We ran r2SCAN on ScRhPtSn (space group F-43m) and found that its avg. Bader charge (Sc) is 1.64 e, its avg. Bader charge (Rh) is -0.88 e, its avg. Bader charge (Pt) is -1.32 e and its avg. Bader charge (Sn) is 0.57 e.
When Sr2ZnBiSb (space group Cmc21) is calculated with r²SCAN+rVV10, the avg. Bader charge (Sr) is 1.39 e, the avg. Bader charge (Zn) is 0.13 e, the avg. Bader charge (Bi) is -1.41 e and the avg. Bader charge (Sb) is -1.50 e.
When SrLaCuSbO₆ (space group Pc) is calculated with r²SCAN+U, the avg. Bader charge (Sr) is 1.63 e, the avg. Bader charge (La) is 2.17 e, the avg. Bader charge (Cu) is 1.26 e, the avg. Bader charge (Sb) is 3.01 e and the avg. Bader charge (O) is -1.35 e.
We ran r2SCAN on Ta₂V₃Si (space group R-3m) and found that its avg. Bader charge (Ta) is 0.36 e, its avg. Bader charge (V) is 0.22 e and its avg. Bader charge (Si) is -1.38 e.
We ran r²SCAN+U on Cu3(SeO3)2Cl2 (space group P-1) and found that its avg. Bader charge (Cu) is 1.23 e, its avg. Bader charge (Se) is 2.11 e, its avg. Bader charge (Cl) is -0.61 e and its avg. Bader charge (O) is -1.12 e.
We ran r2SCAN on ZnIn₄Ga₅ (space group C2) and found that its avg. Bader charge (Zn) is -0.02 e, its avg. Bader charge (In) is 0.23 e and its avg. Bader charge (Ga) is -0.18 e.
We ran r2SCAN on Sr₂Rh₂Ir (space group Immm) and found that its avg. Bader charge (Sr) is 1.32 e, its avg. Bader charge (Rh) is -0.80 e and its avg. Bader charge (Ir) is -1.02 e.
When Rb2InAlSe4 (space group Fddd) is calculated with r²SCAN+rVV10, the avg. Bader charge (Rb) is 0.84 e, the avg. Bader charge (In) is 1.05 e, the avg. Bader charge (Al) is 2.22 e and the avg. Bader charge (Se) is -1.24 e.
When Sr3YTi2O9 (space group P-3m1) is calculated with r2SCAN, the avg. Bader charge (Sr) is 1.64 e, the avg. Bader charge (Y) is 2.19 e, the avg. Bader charge (Ti) is 2.34 e and the avg. Bader charge (O) is -1.31 e.
When FePd3Al4 (space group P4/mmm) is calculated with r2SCAN, the avg. Bader charge (Fe) is -1.85 e, the avg. Bader charge (Pd) is -1.75 e and the avg. Bader charge (Al) is 1.78 e.
We ran r2SCAN on TiNbMo (space group I4mm) and found that its avg. Bader charge (Ti) is 0.98 e, its avg. Bader charge (Nb) is 0.03 e and its avg. Bader charge (Mo) is -1.01 e.
When LiZn(CO3)(OH) (space group Pmn21) is calculated with r2SCAN, the avg. Bader charge (Li) is 0.90 e, the avg. Bader charge (Zn) is 1.37 e, the avg. Bader charge (H) is 0.63 e, the avg. Bader charge (C) is 2.36 e and the avg. Bader charge (O) is -1.31 e.